First-principles data

PBE+D3(BJ) gives AlAs3Ga2 (Imm2) (+0.8% biaxial strain in the (001) plane) an atomic volume of 23 Å^3/atom. optB88-vdW predicts that SeTeW (Pm) (+2% biaxial strain in the (001) plane) has a DOS within ~0.4 eV of E_F of 0.313 states/eV per atom, a strain-induced change in total energy of 11.08 meV per atom and an average of the two in-plane principal stresses (tension taken as positive) of 3.226 GPa. PET-OMAD-S (machine-learned potential) predicts that N2TaV (P-6) (+0.75% uniaxial strain along [1-100]) has a strain-induced change in total energy of 0.608 meV per atom and a σ (uniaxial, tension positive) of 2.634 GPa. PBEsol gives Zr3Ge3N8 (R3) an atomic volume of 12 Å^3/atom. PBEsol predicts that CCr (Fm-3m) has a mass density of 6.490 g/cm3, a ⟨d_NN⟩ of 2.016 Å, a length of lattice vector a of 4.031 Å and a ⟨d⟩ from the C site to its 6 NNs of 2.016 Å. When it is measured, a = 4.03 Å (NaCl type). vdW-DF-cx predicts that CuNiZn2 (Pmmm) (-2.4% biaxial strain in the (010) plane) (remark: without LO-TO splitting) has a highest optical phonon frequency at Γ of 266 cm-1. r2SCAN predicts that AlAsInSb (Pm) has a mass density of 4.879 g/cm3, a ⟨d_NN⟩ of 2.585 Å, a length of lattice vector a of 7.506 Å, a unit-cell parameter b of 4.331 Å, a cell length c of 7.517 Å and a cell angle beta (conventional cell) of 109.5 degrees. MACE-MPA-0 (machine-learned potential) gives MoNi8V3 (C2/m) (+1.2% shear strain between [001] and [010]) a strain-induced change in total energy of 0.686 meV per atom and a shear stress of 1.559 GPa. LDA predicts that Cl8Li6Zn (Fm-3m) has a calculated band gap E_g of 4.1 eV. PBE gives Mn2SeTe (P-4m2) (remark: not the ground state; doubtful) a ΔE_f of -0.3 eV atom⁻¹. optB88-vdW gives 2H-MoTe2 (P6_3/mmc) (-0.75% biaxial strain in the (0001) plane) a m_e* of 0.54 m_0. r2SCAN gives Fe3O4Tl (I4/m) a maximum site-projected spin moment of 3.630 Bohr magnetons. PBE gives BiNbO6Sr2 (I4/m) a m_e* of 0.58 m_0. HSE06@PBE predicts that Ba3Nb2O9Sr (P-3m1) (+2.25% shear strain between [1-100] and [11-20]) has a calculated band gap E_g of 4.8 eV. PBEsol predicts that Li2PbSi (P6_3/mmc) has a mass density of 4.763 g/cm3, a ⟨d_NN⟩ of 2.796 Å, a length of lattice vector a of 4.841 Å, a cell length c of 8.561 Å and a ⟨d⟩ from the Li site to its 11 NNs of 3.084 Å. r2SCAN gives AgAuTi6 (P4/mmm) (P4/mmm order with 67% unlike pairs) a DOS within ~0.4 eV of E_F of 1.382 states/eV per atom and an energy relative to the ordered Fm-3m structure of 14.25 meV per atom.